DFT results

PBEsol gives polar orthorhombic (space group No. 29, Pca2_1) Hf0.5Zr0.5O2 containing W on 6.25% of cation sites and compensating cation-site vacancies on 3.12% of cation sites (zero external stress, random alloy modelled by one Zr15Hf14W2O64 SQS) a one third of the trace of the static dielectric tensor at fixed strain of 25.2, an ε_aa(0) at fixed strain, a being the long axis of 22.9, a static relative permittivity ε_r along the b axis at constant strain of 26.6 and a static dielectric constant parallel to the polarization axis c at constant strain of 26.2. ωB97M-V//ωB97X-D3(BJ) gives gaseous Ti(NEtMe)2 (name: bis(ethylmethylamido)titanium) (remark: spin-contaminated) a Ti 4s character of the excess-electron orbital in the relaxed anion of 52 %, a Ti 3d character of the excess-electron orbital in the relaxed anion of 23 %, an added-electron orbital character not attributable to occupied free-atom shells (geometry-optimized anion) of 20 % and a √⟨r²⟩ of the excess-electron orbital at the anion's equilibrium structure of 2.8 Å. DD-PBE0 on HSE06 geometries predicts that a substitutional magnesium impurity at the silicon site complexed with a substitutional nitrogen impurity at the oxygen site in alpha-quartz SiO2 (charge -1, spin 1, about C1 symmetry, nucleus: N with 1 Si at 1.76 Å and 1 Mg at 2.12 Å, part of the defect and with the most spin) has a ¹⁴N Fermi contact hyperfine constant of 20.1 MHz, an axial part b of the ¹⁴N hyperfine interaction (A∥ = a_iso + 2b) of -22.2 MHz, a quadrupolar coupling constant C_Q for nitrogen-14 of -5.64 MHz and a Voronoi spin population of the atom of 1.852 electrons. transition-state theory on HSE06-D3(BJ)//r2SCAN+rVV10 gives the reaction O-H* + AlMe3 → O-AlMe2* + CH4 (AlMe3 = trimethylaluminium) at a full inhibitor layer of acetic acid (bound by AcOH + OH* → C2H3O2* + H2O; 5.4 per nm²), less one molecule per cell, on a-Al2O3 with a surface OH coverage of 7.2 per nm² (1.11 nm² supercell, gas pressure 10 Pa) (remark: not checked against measurements; an unconfirmed saddle; one patch of a glass that a learned potential made; the reference layer relaxed to a lower form; the slab has a lower form; with estimated vibrations) a log10 of net reaction events per site per second at 150 °C, disregarding competing reactions of 0.3, a log10 of net reaction events per site per second at 250 °C, disregarding competing reactions of 1.7 and a log10 of net reaction events per site per second at 350 °C, disregarding competing reactions of 1.1. B2GP-PLYP-D3(BJ)//ωB97X-D3(BJ) predicts that the splitting of a free MoF6 molecule into neutral MoF5 and F fragments (remark: not checked against measurements) has a bond dissociation energy at 0 K of 3.77 eV. CCSD(T)//PBE0-D3(BJ) gives the gas-phase reaction Ge2H6 → GeH3 + GeH3 a bond dissociation enthalpy at 298 K of 293.6 kJ/mol. r2SCAN gives a Ti atom (bonded to 3 O at 1.89 to 2.07 Å and 4 N at 2.16 to 2.41 Å; 0.7 Å outside the electrode's outer plane) in a stack of TiN(001)/m-ZrO2(010)/TiN(001) stack with 5.5 extra O atoms per nm² (remark: one small model of the interface) a topological (Bader) charge of Ti in the ground state of 2.15 e. LAK + Boltzmann transport with a constant relaxation time gives CuHfGe2 (space group P4/nmm) (r2SCAN-relaxed structure) (remark: the same calculation in r2SCAN missed its lab check on Hall coefficients for a constant mean free path) a 295 K ordinary Hall coeff. (low field, B along a, − for electrons, + for holes) of 4.30 ×10⁻¹⁰ m³/C, an initial slope dρ_H/dB of the ordinary Hall resistivity at 295 K for B ∥ c (negative if electron-like) of 0.294 ×10⁻¹⁰ m³/C and a directional mean of the ordinary Hall coefficient for ω_cτ ≪ 1 at 295 K (R_H < 0 for electrons) of 2.97 ×10⁻¹⁰ m³/C. ωB97X-D3(BJ) predicts that gaseous CF3SH (name: trifluoromethanethiol) has a zero-point vibrational energy of 0.647 eV, a smallest harmonic wavenumber of 199 cm^-1 and a harmonic wavenumber of the highest-frequency mode of 2761 cm^-1. PBEsol on HSE06 geometries gives a substitutional copper impurity at the hafnium site in ZrHfO4 (space group Pc) (polar orthorhombic phase, Hf and Zr in alternate (001) planes, charge -2, spin 1/2, about C1 symmetry, nucleus: Cu with 5 O at 1.99 to 2.21 Å, part of the defect and with the most spin) a Voronoi spin population of the atom of 0.607 electrons. ωB97M-V/SMD//B3LYP-D4 predicts that the first transition state for H3PO4-assisted hydrolysis of the Si–O bond in Si(OH)F2-OSiH3 (SiO2 cluster model) in aqueous solution (3 further explicit waters, etchant at 1 mol/L, associative path; at this point: Si-O forms) has a Si-O Wiberg bond order (bond to the leaving group) of 0.68, a central Si atomic charge (IAO) of 2.00 e, a net atomic charge of the leaving O from IAO population analysis of -1.01 e and a forming-bond Si–O Wiberg index of 0.24. HSE06+rVV10 on r2SCAN+rVV10 geometries predicts that Ir on free-standing 1L h-BN with a V_B under +2% biaxial strain (tensile) (adatom at its adsorption site, supercell with 71 sheet atoms) has an ε_HOMO relative to E_vac on the atom's side of -5.68 eV and a lowest unoccupied molecular orbital (LUMO) energy with respect to the vacuum on the atom's side of the sheet of -2.32 eV.